We ran r2SCAN meta-GGA on Ti₂MoBe (110) (space group P4/mmm) and found that its surface energy is 2.3 J/m^2.